Compound; Space group; System; Functional; Remark; Surface energy [J/m^2]
tetragonal Ti4MoTe4; I4/m; (120) surface; DFT-r2SCAN; -; 0.32
rhombohedral Y2Cu7; R-3m; (01-12) surface; DFT-r2SCAN; -; 1.39
cubic Mn2VGe; Fm-3m; (331) surface; r²SCAN+rVV10; -; 1.92
monoclinic ordered BeGeAs0.5P1.5; C2; (30-1) surface; r²SCAN+rVV10; -; 1.26
rhombohedral Ce2FeRu3; R-3m; (10-11) surface; r²SCAN+rVV10; -; 1.91
cubic Mg3MnNi2; Fd-3m; (111) surface; DFT-r2SCAN; -; 1.18
wurtzite-derived ZnTiN2; -; (010) surface; r²SCAN+rVV10; -; 2.01
Fe2Al; C2/m; (010) surface; DFT-r2SCAN; -; 1.97
rhombohedral Rb3K3Zn4Sn3Se13; R3m; (11-20) surface; r²SCAN+rVV10; perhaps lowered by a distortion; 0.34
ThMn2Co3; P6/mmm; (10-10) surface; DFT-r2SCAN; -; 1.74
hexagonal CaPd5; P6/mmm; (21-31) surface; DFT-r2SCAN; -; 1.45
tetragonal Al2TeO6; P4_2/mnm; (100) surface; DFT-r2SCAN; -; 1.72